Relaxed structures from a DFT study of Ba on Hf's site next to interstitial Li in HfO2 (P21/c)

They can include metastable forms and reference structures, such as a clean host or a free molecule. Learned potentials proposed many of the starting structures, and made any amorphous part.

A periodic cell (BaHf47LiO96, charge -1), relaxed in HSE06:
145
Lattice="-4.2463 10.3485 -5.2284 4.2463 10.3485 5.2284 11.134 -5.1742 -5.2284" pbc="T T T"
Hf 7.861 7.573 -8.93
O 6.178 6.491 -8.025
O 6.673 3.976 -7.746
O 6.66 9.101 -7.699
O 8.527 2.063 -7.077
O 3.371 6.856 -6.998
O 8.524 6.928 -7.036
Hf 5.157 2.748 -6.74
Hf -0.024 7.985 -6.734
Hf 5.083 7.973 -6.717
Ba 7.543 0.032 -6.433
Hf 2.227 5.352 -6.285
Hf 7.36 5.403 -6.321
Hf 2.209 10.572 -6.3
Hf 7.336 10.584 -6.295
O 9.127 4.416 -6.062
O -1.17 9.523 -6.059
O 3.938 4.262 -6.01
O 3.918 9.489 -6.018
O 9.04 9.465 -6.024
O 9.333 -1.352 -5.656
O 10.873 -3.818 -5.357
O 5.761 6.488 -5.359
O 10.918 11.681 -5.401
O 10.868 1.313 -5.326
O 0.642 6.497 -5.324
O 10.909 6.521 -5.331
O 0.641 11.702 -5.324
O 5.737 11.672 -5.329
O 5.651 1.404 -5.214
O 6.305 3.86 -5.13
O 1.12 9.014 -5.112
O 6.212 9.014 -5.114
Li 9.325 -2.867 -4.525
O 8.061 11.257 -4.453
O 2.952 6.009 -4.402
O 8.083 6.071 -4.429
O -2.158 11.235 -4.441
O 2.925 11.193 -4.386
Hf 4.699 4.932 -4.155
Hf 9.769 10.136 -4.162
O 8.194 0.883 -4.148
Hf 9.786 4.946 -4.139
Hf 4.659 10.137 -4.131
Hf -0.411 10.164 -4.146
Hf 9.8 15.239 -4.119
Hf 9.862 -0.196 -4.033
Hf 6.903 2.333 -3.692
Hf 12.043 2.385 -3.692
Hf 1.778 7.535 -3.696
Hf 6.865 7.548 -3.711
Hf 11.977 7.521 -3.728
Hf 1.774 12.731 -3.696
Hf 6.889 12.724 -3.684
Hf 12.056 12.765 -3.711
O -1.556 8.669 -3.508
O 3.519 3.431 -3.427
O 8.618 3.478 -3.4
O 3.498 8.602 -3.439
O 8.444 8.725 -3.393
O -1.568 13.825 -3.398
O 3.496 13.794 -3.419
O 8.558 13.864 -3.374
O 8.556 -1.731 -3.321
O 10.355 11.724 -2.901
O 5.323 1.23 -2.671
O 10.513 1.287 -2.664
O 0.189 6.431 -2.712
O 5.304 6.415 -2.735
O 10.439 6.355 -2.718
O 10.723 8.866 -2.733
O 0.201 11.624 -2.71
O 5.321 11.607 -2.728
O 5.289 16.759 -2.704
O 5.8 -1.269 -2.464
O 0.686 3.921 -2.541
O 5.808 3.913 -2.509
O 10.953 3.892 -2.49
O 0.728 9.124 -2.515
O 5.764 9.093 -2.496
O 0.717 14.284 -2.514
O 5.797 14.265 -2.494
O 12.801 6.808 -1.896
O 12.818 1.683 -1.833
O 2.501 1.75 -1.803
O 2.502 6.902 -1.813
O 7.607 6.862 -1.827
O 2.516 12.072 -1.814
O 7.639 12.054 -1.808
O 2.515 17.247 -1.792
O 7.595 1.78 -1.718
Hf -0.862 8.025 -1.553
Hf 4.246 2.802 -1.527
Hf 9.349 2.802 -1.514
Hf 9.287 7.946 -1.536
Hf 4.227 7.956 -1.537
Hf 4.234 13.147 -1.526
Hf -0.865 13.171 -1.522
Hf 1.357 0.211 -1.089
Hf 1.338 5.375 -1.059
Hf 6.447 5.369 -1.092
Hf 11.579 5.369 -1.103
Hf 1.347 10.574 -1.084
Hf 6.455 10.554 -1.101
Hf 1.331 15.74 -1.091
O 3.104 4.342 -0.83
O 8.177 4.31 -0.796
O 13.288 4.254 -0.757
O 3.058 9.469 -0.817
O 8.143 9.471 -0.804
O 3.058 14.646 -0.782
O 10.008 6.416 -0.119
O 4.905 6.506 -0.126
O 4.888 11.68 -0.134
O 5.383 3.846 0.11
O 10.492 3.822 0.117
O 0.259 9.026 0.124
O 5.362 9.003 0.111
O 0.257 14.207 0.057
O 5.364 14.178 0.114
O 0.249 19.394 0.108
O 0.517 3.898 0.202
O 10.296 8.837 0.193
O 7.202 6.043 0.804
O 2.125 6.107 0.779
O 12.368 6.128 0.776
O 2.124 11.248 0.763
O 7.167 11.18 0.811
O 2.069 16.399 0.826
Hf 8.912 4.948 1.079
Hf 3.819 4.985 1.071
Hf 3.806 10.116 1.058
Hf 8.925 10.14 1.082
Hf 3.797 15.329 1.079
Hf 6.038 7.553 1.529
Hf 6.067 12.711 1.495
Hf 11.034 7.525 1.585
O 7.73 8.633 1.839
O 2.609 8.666 1.826
O 2.518 13.909 1.882
O 4.467 6.438 2.476
O 4.506 11.563 2.454
O 4.937 9.086 2.733
Hf 3.438 13.063 3.546
Hf 3.368 7.971 3.695

A periodic cell (BaHf47LiO96, charge -1), relaxed in DD-r2SCAN (22% exact exchange):
145
Lattice="-4.2408 10.328 -5.2028 4.2408 10.328 5.2028 11.0645 -5.164 -5.2028" pbc="T T T"
Hf 7.79 7.556 -8.885
O 6.113 6.477 -7.976
O 6.617 3.974 -7.717
O 6.61 9.082 -7.67
O 8.431 2.109 -7.014
O 8.441 6.937 -6.981
O 3.312 6.863 -6.937
Hf 5.11 2.741 -6.707
Hf -0.047 7.967 -6.699
Hf 5.035 7.953 -6.678
Ba 7.508 0.037 -6.418
Hf 2.19 5.337 -6.253
Hf 7.301 5.389 -6.291
Hf 2.176 10.549 -6.271
Hf 7.275 10.559 -6.264
O 9.085 4.44 -6.055
O 3.909 4.273 -5.995
O -1.169 9.527 -6.049
O 3.893 9.494 -6.003
O 8.989 9.467 -6.013
O 9.261 -1.361 -5.617
O 10.837 11.659 -5.369
O 10.794 -3.819 -5.323
O 10.777 1.302 -5.298
O 0.612 6.487 -5.292
O 5.707 6.475 -5.324
O 10.832 6.51 -5.297
O 0.611 11.68 -5.293
O 5.682 11.653 -5.297
O 5.602 1.402 -5.19
O 6.261 3.85 -5.11
O 1.103 8.995 -5.091
O 6.169 8.995 -5.093
Li 9.256 -2.871 -4.502
O 2.901 5.973 -4.357
O 8.011 6.036 -4.387
O -2.181 11.184 -4.396
O 7.991 11.216 -4.415
O 2.876 11.148 -4.344
O 8.112 0.851 -4.097
Hf 4.659 4.925 -4.132
Hf 9.724 4.941 -4.119
Hf -0.424 10.144 -4.124
Hf 4.62 10.12 -4.109
Hf 9.706 10.119 -4.141
Hf 9.738 15.213 -4.1
Hf 9.788 -0.2 -4.006
Hf 6.851 2.334 -3.676
Hf 11.963 2.38 -3.674
Hf 1.752 7.525 -3.679
Hf 6.813 7.534 -3.691
Hf 11.909 7.508 -3.705
Hf 1.748 12.708 -3.68
Hf 6.838 12.703 -3.666
Hf 11.98 12.746 -3.694
O -1.54 8.615 -3.518
O 3.504 3.4 -3.428
O 8.578 3.447 -3.405
O 3.482 8.561 -3.443
O 8.402 8.687 -3.397
O 3.479 13.744 -3.422
O -1.561 13.774 -3.401
O 8.51 13.824 -3.372
O 8.503 -1.742 -3.299
O 10.283 11.702 -2.883
O 5.279 1.228 -2.655
O 10.37 6.344 -2.699
O 0.166 6.415 -2.692
O 5.257 6.399 -2.714
O 10.663 8.852 -2.719
O 0.181 11.598 -2.692
O 5.276 11.582 -2.708
O 5.244 16.724 -2.685
O 10.44 1.282 -2.646
O 5.763 -1.262 -2.455
O 0.682 3.917 -2.536
O 5.775 3.907 -2.502
O 10.894 3.889 -2.483
O 0.717 9.108 -2.507
O 5.731 9.077 -2.488
O 5.761 14.24 -2.485
O 0.705 14.258 -2.505
O 12.726 6.806 -1.872
O 12.73 1.698 -1.808
O 2.462 1.769 -1.772
O 2.462 6.914 -1.783
O 7.543 6.872 -1.796
O 2.478 12.07 -1.787
O 7.578 12.05 -1.78
O 2.476 17.234 -1.76
O 7.531 1.803 -1.687
Hf 4.218 2.793 -1.519
Hf 9.294 2.794 -1.506
Hf 4.199 7.937 -1.528
Hf 9.239 7.928 -1.526
Hf -0.867 8.005 -1.542
Hf -0.868 13.14 -1.513
Hf 4.205 13.116 -1.518
Hf 1.343 0.205 -1.085
Hf 1.325 5.362 -1.059
Hf 6.406 5.356 -1.087
Hf 11.515 5.358 -1.096
Hf 1.331 10.55 -1.08
Hf 6.417 10.529 -1.094
Hf 1.314 15.705 -1.084
O 8.146 4.326 -0.811
O 13.227 4.259 -0.767
O 3.098 4.356 -0.847
O 3.053 9.473 -0.834
O 8.114 9.472 -0.817
O 3.047 14.635 -0.793
O 9.949 6.407 -0.111
O 4.869 6.496 -0.118
O 4.855 11.658 -0.127
O 5.356 3.835 0.105
O 10.442 3.814 0.113
O 0.26 9.001 0.117
O 5.339 8.983 0.106
O 5.337 14.145 0.109
O 0.258 14.175 0.055
O 0.25 19.35 0.102
O 0.513 3.867 0.173
O 10.254 8.822 0.186
O 7.147 6.007 0.822
O 2.092 6.068 0.794
O 12.297 6.106 0.788
O 7.118 11.135 0.827
O 2.101 11.208 0.774
O 2.037 16.343 0.85
Hf 8.868 4.942 1.076
Hf 3.799 4.977 1.067
Hf 3.789 10.098 1.054
Hf 8.887 10.123 1.075
Hf 3.778 15.301 1.075
Hf 6.007 7.54 1.522
Hf 6.038 12.687 1.487
Hf 10.977 7.515 1.58
O 2.609 8.628 1.798
O 7.709 8.593 1.812
O 2.521 13.87 1.872
O 4.484 11.537 2.447
O 4.44 6.422 2.469
O 4.921 9.068 2.715
Hf 3.444 13.039 3.542
Hf 3.358 7.95 3.676

A periodic cell (BaHf47LiO96, charge -1), relaxed in r2SCAN:
145
Lattice="-4.2421 10.3633 -5.2226 4.2421 10.3633 5.2226 11.0983 -5.1817 -5.2226" pbc="T T T"
Hf 7.823 7.577 -8.921
O 6.139 6.498 -8.008
O 6.648 3.988 -7.743
O 6.641 9.116 -7.697
O 8.464 2.116 -7.041
O 3.332 6.888 -6.961
O 8.474 6.963 -7.005
Hf 5.135 2.753 -6.731
Hf -0.035 7.999 -6.723
Hf 5.059 7.986 -6.704
Ba 7.533 0.039 -6.441
Hf 2.204 5.36 -6.278
Hf 7.326 5.413 -6.317
Hf 2.189 10.59 -6.296
Hf 7.3 10.601 -6.289
O 9.112 4.455 -6.08
O -1.164 9.559 -6.074
O 3.926 4.288 -6.022
O 3.909 9.527 -6.028
O 9.019 9.502 -6.038
O 9.298 -1.358 -5.644
O 10.867 11.7 -5.391
O 10.825 -3.832 -5.346
O 10.807 1.307 -5.318
O 0.619 6.51 -5.313
O 5.724 6.498 -5.347
O 10.862 6.534 -5.32
O 0.617 11.721 -5.314
O 5.699 11.693 -5.319
O 5.62 1.406 -5.211
O 6.287 3.862 -5.128
O 1.117 9.024 -5.109
O 6.195 9.025 -5.112
Li 9.28 -2.883 -4.53
O 2.917 5.992 -4.371
O 8.037 6.056 -4.402
O -2.176 11.223 -4.411
O 2.892 11.187 -4.358
O 8.016 11.253 -4.428
Hf 9.736 10.149 -4.156
O 8.139 0.855 -4.111
Hf 4.679 4.937 -4.148
Hf 9.754 4.952 -4.134
Hf 4.639 10.15 -4.123
Hf -0.415 10.174 -4.137
Hf 9.767 15.26 -4.113
Hf 9.819 -0.203 -4.019
Hf 6.87 2.337 -3.69
Hf 11.995 2.384 -3.689
Hf 1.76 7.545 -3.693
Hf 11.94 7.529 -3.72
Hf 6.833 7.555 -3.708
Hf 1.756 12.747 -3.694
Hf 6.856 12.742 -3.681
Hf 12.012 12.786 -3.71
O -1.54 8.646 -3.533
O 3.494 8.59 -3.458
O 3.516 3.411 -3.444
O 8.601 3.459 -3.419
O 8.424 8.716 -3.413
O -1.559 13.821 -3.415
O 3.491 13.791 -3.437
O 8.533 13.868 -3.39
O 8.526 -1.748 -3.317
O 10.308 11.74 -2.895
O 5.291 1.231 -2.667
O 10.465 1.288 -2.657
O 0.167 6.437 -2.702
O 5.269 6.42 -2.726
O 10.394 6.364 -2.712
O 10.693 8.88 -2.728
O 0.182 11.637 -2.703
O 5.288 11.621 -2.72
O 5.255 16.78 -2.696
O 5.783 -1.265 -2.463
O 0.694 3.933 -2.545
O 5.797 3.921 -2.51
O 10.927 3.902 -2.49
O 0.727 9.14 -2.515
O 5.752 9.109 -2.496
O 0.716 14.307 -2.513
O 5.782 14.29 -2.493
O 12.758 6.833 -1.873
O 12.763 1.705 -1.811
O 2.473 1.775 -1.777
O 2.473 6.937 -1.787
O 7.564 6.895 -1.801
O 2.489 12.111 -1.79
O 7.6 12.092 -1.785
O 2.486 17.294 -1.764
O 7.554 1.807 -1.693
Hf 4.231 2.808 -1.523
Hf 9.32 2.809 -1.509
Hf -0.864 8.036 -1.547
Hf 4.213 7.969 -1.532
Hf 9.262 7.958 -1.531
Hf -0.866 13.19 -1.516
Hf 4.219 13.167 -1.522
Hf 1.346 0.21 -1.09
Hf 1.327 5.384 -1.063
Hf 6.419 5.379 -1.092
Hf 11.541 5.381 -1.102
Hf 1.334 10.591 -1.084
Hf 6.431 10.57 -1.101
Hf 1.317 15.763 -1.09
O 3.106 4.372 -0.853
O 8.163 4.34 -0.816
O 13.258 4.276 -0.774
O 3.059 9.506 -0.839
O 8.133 9.506 -0.824
O 3.055 14.687 -0.799
O 9.966 6.43 -0.115
O 4.877 6.519 -0.12
O 4.863 11.698 -0.13
O 5.372 3.848 0.107
O 10.468 3.826 0.115
O 0.263 9.031 0.12
O 5.355 9.013 0.109
O 0.264 14.225 0.058
O 5.354 14.192 0.111
O 0.254 19.416 0.105
O 0.523 3.878 0.174
O 10.281 8.852 0.188
O 7.163 6.028 0.828
O 2.097 6.088 0.801
O 12.32 6.121 0.796
O 2.104 11.243 0.781
O 7.136 11.173 0.831
O 2.042 16.399 0.856
Hf 3.808 4.99 1.073
Hf 8.888 4.954 1.081
Hf 3.797 10.127 1.059
Hf 8.907 10.153 1.082
Hf 3.787 15.35 1.08
Hf 6.017 7.562 1.527
Hf 6.048 12.725 1.491
Hf 10.997 7.535 1.586
O 7.721 8.623 1.817
O 2.611 8.655 1.803
O 2.524 13.914 1.873
O 4.443 6.443 2.478
O 4.488 11.575 2.454
O 4.932 9.1 2.728
Hf 3.453 13.089 3.554
Hf 3.361 7.983 3.693
